Calculated properties

[HSE06 on r²SCAN geometries] Ga-Zn-O in the amorphous phase (Ga:Zn at. ratio 1:5), O atom (bonded to 1 Ga and 3 Zn; 3.74 Å from the defect) at an O vacancy (charge 0; the missing O was bonded to 2 Ga and 1 Zn; nearest metals Ga at 1.5 Å, Ga at 1.5 Å, Zn at 2.1 Å, Zn at 3.0 Å and Zn at 3.4 Å) (remark: such values missed their lab check; a learned potential made the glass; the sign means little, as η is near 1): quadrupole coupling C_Q of ¹⁷O = -2.46 MHz
[r2SCAN] In-Ga-O in the amorphous phase (In:Ga at. ratio 1:5), O atom (bonded to 3 Ga; 2.79 Å from the defect) at an O vacancy holding one H (charge +1; as H on metal; the missing O was bonded to 3 Ga; nearest metals Ga at 1.9 Å, Ga at 2.1 Å, Ga at 2.4 Å, Ga at 3.4 Å and Ga at 3.6 Å) (remark: such values missed their lab check; a learned potential made the glass; includes a lasting rearrangement of the glass): quadrupole coupling C_Q of ¹⁷O = 5.48 MHz, field-gradient asymmetry η = 0.33
[LAK on r²SCAN geometries] glassy Ga2O3, O atom (bonded to 3 Ga at 1.82 to 1.94 Å), quenched, defect-free, sample ID 6 (remark: such values missed their lab check; a learned potential made the glass): quadrupole coupling C_Q of ¹⁷O = 4.97 MHz
[r²SCAN with semicore states] Ga-Zn-O in the amorphous phase (Ga:Zn at. ratio 1:1), O atom (bonded to 1 Ga and 2 Zn at 1.80 to 1.94 Å), quenched, defect-free, sample ID 3 (remark: such values missed their lab check; a learned potential made the glass): quadrupole coupling C_Q of ¹⁷O = 5.24 MHz
[r2SCAN] In-Ga-Zn oxide (amorphous, 3:2:1 metal atomic ratio), O atom (bonded to 1 In, 1 Ga and 1 Zn; 2.88 Å from the defect) at interstitial H (charge +1; as a hydroxyl; nearest metals Ga at 2.5 Å, In at 2.7 Å, Zn at 2.8 Å, Ga at 3.1 Å and In at 3.1 Å) (remark: such values missed their lab check; a learned potential made the glass; includes a lasting rearrangement of the glass): quadrupole coupling C_Q of ¹⁷O = 4.49 MHz, field-gradient asymmetry η = 0.80
[r2SCAN] In-Zn-O in the amorphous phase (In:Zn at. ratio 2:1), O atom (bonded to 2 In and 1 Zn; 2.86 Å from the defect) at an O vacancy (charge 0; the missing O was bonded to 3 In and 1 Zn; nearest metals In at 1.6 Å, Zn at 1.8 Å, In at 2.0 Å, In at 2.9 Å and In at 3.7 Å) (remark: such values missed their lab check; a learned potential made the glass; includes a lasting rearrangement of the glass): quadrupole coupling C_Q of ¹⁷O = 3.80 MHz, field-gradient asymmetry η = 0.41
[LAK on r²SCAN geometries] In-Ga-O in the amorphous phase (In:Ga at. ratio 1:2), O atom (bonded to 3 Ga; 2.85 Å from the defect) at an O vacancy (charge +2; the missing O was bonded to 3 Ga; nearest metals Ga at 2.2 Å, Ga at 2.6 Å, Ga at 2.6 Å, Ga at 3.1 Å and Ga at 3.2 Å) (remark: such values missed their lab check; a learned potential made the glass; includes a lasting rearrangement of the glass): quadrupole coupling C_Q of ¹⁷O = 5.04 MHz
[LAK on r²SCAN geometries] Ga-Zn-O in the amorphous phase (Ga:Zn at. ratio 2:1), O atom (bonded to 2 Ga and 1 Zn; 3.45 Å from the defect) at interstitial H (charge +1; as a hydroxyl; nearest metals Ga at 2.3 Å, Ga at 2.4 Å, Ga at 2.6 Å, Zn at 2.6 Å and Zn at 3.0 Å) (remark: such values missed their lab check; a learned potential made the glass; the sign means little, as η is near 1): quadrupole coupling C_Q of ¹⁷O = 4.65 MHz
[HSE06 on r²SCAN geometries] In-Ga-Zn oxide (amorphous, 1:4:1 metal atomic ratio), O atom (of a hydroxyl; neighbours Ga at 1.88 Å (which has 4 O), In at 2.10 Å (6 O); H at 0.974 Å; 0.97 Å from the defect) at interstitial H (charge -1; as a hydroxyl; nearest metals Ga at 2.5 Å, Ga at 2.6 Å, In at 2.8 Å, Ga at 2.8 Å and Ga at 3.6 Å) (remark: such values missed their lab check; a learned potential made the glass; metals trap two of the electrons, and in HSE06 such forms are almost never as stable as charge +1; the sign means little, as η is near 1): quadrupole coupling C_Q of ¹⁷O = 6.79 MHz, field-gradient asymmetry η = 0.93
[r2SCAN] Ga-Zn-O in the amorphous phase (Ga:Zn at. ratio 5:1), O atom (bonded to 2 Ga and 1 Zn; 2.42 Å from the defect) (the lower in coupling of 2 such) at interstitial H (charge -1; as a hydroxyl; nearest metals Ga at 2.5 Å, Zn at 2.6 Å, Ga at 2.7 Å, Zn at 2.8 Å and Ga at 3.0 Å) (remark: such values missed their lab check; a learned potential made the glass; metals trap two of the electrons): quadrupole coupling C_Q of ¹⁷O = 4.56 MHz, field-gradient asymmetry η = 0.82
[r2SCAN] In-Ga-Zn oxide (amorphous, 2:3:1 metal atomic ratio), O atom (bonded to 3 In and 1 Zn; 3.90 Å from the defect) at interstitial H (charge -1; as H on metal; nearest metals In at 1.9 Å, In at 2.0 Å, Ga at 2.7 Å, In at 3.1 Å and Zn at 3.2 Å) (remark: such values missed their lab check; a learned potential made the glass; usually not the lowest form at this charge; includes a lasting rearrangement of the glass): quadrupole coupling C_Q of ¹⁷O = -2.49 MHz, field-gradient asymmetry η = 0.30
[LAK on r²SCAN geometries] In-Ga-Zn oxide (amorphous, 2:1:2 metal atomic ratio), O atom (bonded to 2 In, 1 Ga and 1 Zn; 3.70 Å from the defect) at interstitial H (charge +1; as a hydroxyl; nearest metals Zn at 2.5 Å, In at 2.6 Å, In at 2.7 Å, Zn at 2.9 Å and In at 3.1 Å) (remark: such values missed their lab check; a learned potential made the glass): quadrupole coupling C_Q of ¹⁷O = -2.24 MHz
[LAK on r²SCAN geometries] In-Zn-O in the amorphous phase (In:Zn at. ratio 5:1), O atom (bonded to 3 In; 3.28 Å from the defect) at an O vacancy (charge +2; the missing O was bonded to 3 In and 1 Zn; nearest metals In at 2.2 Å, In at 2.3 Å, Zn at 2.7 Å, In at 2.7 Å and In at 3.4 Å) (remark: such values missed their lab check; a learned potential made the glass): quadrupole coupling C_Q of ¹⁷O = 4.32 MHz
[HSE06 on r²SCAN geometries] In-Zn-O in the amorphous phase (In:Zn at. ratio 1:3), O atom (bonded to 1 In and 2 Zn; 3.19 Å from the defect) at an O vacancy (charge 0; the missing O was bonded to 1 In and 3 Zn; nearest metals Zn at 1.8 Å, Zn at 1.9 Å, In at 2.2 Å, Zn at 2.8 Å and Zn at 3.4 Å) (remark: such values missed their lab check; a learned potential made the glass): quadrupole coupling C_Q of ¹⁷O = 4.34 MHz
[HSE06 on r²SCAN geometries] amorphous In-Ga oxide (In:Ga = 2:1), O atom (bonded to 4 In; to 3 In and 1 Ga without the defect; 2.64 Å from the defect) at an O vacancy (charge +2; the missing O was bonded to 4 In; nearest metals In at 2.2 Å, In at 2.3 Å, In at 2.3 Å, In at 2.5 Å and In at 3.6 Å) (remark: such values missed their lab check; a learned potential made the glass): quadrupole coupling C_Q of ¹⁷O = 1.73 MHz
[LAK on r²SCAN geometries] In-Ga-Zn oxide (amorphous, 5:1:6 metal atomic ratio), O atom (bonded to 1 In and 3 Zn; 2.61 Å from the defect) at an O vacancy holding two H (charge +2; as one H on metal and a hydroxyl; the missing O was bonded to 2 In and 1 Ga; nearest metals Ga at 1.8 Å, In at 2.3 Å, In at 2.4 Å, Zn at 3.4 Å and Zn at 3.7 Å) (remark: such values missed their lab check; a learned potential made the glass; the sign means little, as η is near 1): quadrupole coupling C_Q of ¹⁷O = 3.72 MHz